DFT results

orthorhombic Hf$_{3}$Si$_{5}$ (Cmcm) by r²SCAN => crystallographic density D$_{x}$ 8.41 g/cm³, energy relative to the most stable decomposition products 206 meV atom⁻¹, cohesive energy E$_{c}$ 5.74 eV atom⁻¹, density of states at the Fermi level 0.28 per eV per atom
tetragonal V$_{3}$W$_{5}$Cu$_{2}$ (P4/nmm) by r²SCAN => crystallographic density D$_{x}$ 14.00 g/cm³, energy relative to the most stable decomposition products 23 meV atom⁻¹, cohesive energy E$_{c}$ 6.22 eV atom⁻¹, density of states at the Fermi level 0.44 per eV per atom
tetragonal BeTl$_{2}$GeSb$_{4}$ (I-4) by r²SCAN => crystallographic density D$_{x}$ 6.60 g/cm³, energy relative to the most stable decomposition products 84 meV atom⁻¹, cohesive energy E$_{c}$ 2.69 eV atom⁻¹, density of states at the Fermi level 0.03 per eV per atom
orthorhombic NiTi$_{2}$NbN$_{5}$ (Cmcm) by r²SCAN => crystallographic density D$_{x}$ 6.03 g/cm³, energy relative to the most stable decomposition products 92 meV atom⁻¹, cohesive energy E$_{c}$ 6.05 eV atom⁻¹